DFT results

When Ba4PtPd [C2/m] is calculated with DFT (PBEsol), the unit cell dimension a is 16.56 Å, the cell length b is 4.504 Å, the c-axis lattice parameter is 7.809 Å, the density is 5.494 g/cm3, the ⟨dNN⟩ is 3.075 Å and the β angle of the conventional unit cell is 118.0 degrees.
When Ba1 O4 Ra3 [Cmmm] is calculated with DFT (r2SCAN) (remark: doubtful), the harmonic average of the effective mass of holes over crystal directions is 0.919 mₑ.
When ordered Mg₀.₅Cd₀.₂₅Hg₀.₂₅Se [Pm] (+1.5% biaxial strain in the (100) plane) is calculated with DFT (PBEsol) (remark: doubtful), the mean electronic dielectric constant ε∞ is 6.500 and the n∞ (orientational average) is 2.550.
When MgZn3S2Se2 [R3m] (+1% uniaxial strain along [0001]) is calculated with M06-HF, the calculated smallest direct gap is 7.672 eV.
We ran hybrid DFT (HSE06) on ordered In₀.₂₅Ga₀.₂₅Al₀.₅Sb₀.₇₅As₀.₂₅ [Cm] and found that its calculated E_gap is 0.57 eV.
We ran HSE06+D3(BJ) on Au1 Cd1 I3 [C2/m] and found that its calculated E_gap is 2.11 eV.
When V3Ru [Immm] is calculated with SevenNet-l3i5 (machine-learned potential), the volume is 13.6 Å3/atom.
When Bi1 La1 Na2 S4 [P2/m] is calculated with PBEsol+D3(BJ), the calculated E_gap is 1.79 eV.
When MgZn2Se3 [Cm] is calculated with DFT (r2SCAN), the mean electronic dielectric constant ε∞ is 5.570 and the n∞ (orientational average) is 2.360.
When C3 Hf2 Ta2 [I4/mmm] is calculated with SevenNet-0 (machine-learned potential) (remark: without LO-TO splitting), the highest-frequency Γ mode without LO–TO splitting is 669 cm-1.
We ran MACE-MPA-0 (machine-learned potential) on Ti3Zn2Ga [Cmmm] and found that its formation energy from the elements is -0.31 eV atom⁻¹.
We ran rSCAN on ordered Li₀.₅Rb₀.₅NaSe [P4mm] (remark: doubtful: it includes the strain energy of another functional's geometry) and found that its formation energy from the elements is -1.14 eV atom⁻¹.
We ran hybrid DFT (HSE06) on Ir1 Y3 Zn2 [P4/mmm] (remark: without LO-TO splitting) and found that its highest-frequency Γ mode without LO–TO splitting is 186 cm-1.
When Mg2Hg2SeS3 [Pm] is calculated with DFT (r2SCAN) (remark: doubtful), the harmonic average of the effective mass of holes over crystal directions is 0.677 mₑ.
When ordered PbSe₀.₅Te₀.₅ [R3m] is calculated with r2SCAN+rVV10, the volume is 40.3 Å3/atom.
We ran DFT (r2SCAN) on wolframite-type indium vanadate (-3% biaxial strain in the (001) plane) and found that its lowest q = 0 optical phonon frequency ν_opt (minus sign if imaginary) is 75.46 cm-1, its mean electronic dielectric constant ε∞ is 6.226 and its n∞ (orientational average) is 2.495.
When PtNi5 [P-6m2] (+1.5% biaxial strain in the (0001) plane, other dimensions held) is calculated with MS-B86bl (remark: doubtful: the cell isn't fully relaxed), the magnetic moment per atom is 0.72 μB per atom.
When S2 Te1 Zn3 [Imm2] is calculated with evGW@r2SCAN, the calculated E_gap is 2.83 eV.
When C1 Ge3 Si6 Sn2 [C2] (+0.8% biaxial strain in the (001) plane) is calculated with DFT (r2SCAN), the strain energy Es is 1.492 meV/atom and the mean in-plane stress σ∥ (positive = tensile) is 1.426 GPa.
We ran DFT (r2SCAN) on Ge1 Li1 Na1 Se4 Zn1 [Pc] and found that its lowest q = 0 optical phonon frequency ν_opt (minus sign if imaginary) is 39.35 cm-1, its mean electronic dielectric constant ε∞ is 5.079 and its n∞ (orientational average) is 2.254.
We ran hybrid DFT (HSE06) on CaRhGe3 [I4mm] and found that its electronic DOS in a window of about ±0.2 eV centered on the Fermi energy is 0.281 states/eV per atom.
We ran hybrid DFT (HSE06) on TiW2Ru [Immm] and found that its volume is 15.1 Å3/atom.
We ran BLYP on Ca1 Ir1 La1 [I4mm] and found that its volume is 29.8 Å3/atom.
We ran PET-MAD-S 1.6+D3(BJ) (machine-learned potential) on Br4 Ra1 Sr1 [R3̄m] and found that its lowest q = 0 optical phonon frequency ν_opt (minus sign if imaginary) is 40.88 cm-1.